First-principles data

Formula	Space group	Case	Theory	Magnetic moment of K at the transition state [Bohr magnetons]	Relaxation volume at the saddle point [Å^3]	Minimum K-Al distance at the transition state [angstrom]	Minimum K-Ni distance at the transition state [angstrom]
Ni2Al3 intermetallic	#164	K diffusion by exchange with a vacancy, Ni-site substitutional–vacancy pair, vacancy also on the Ni site	DFT-r2SCAN	0	16.7	2.71	2.82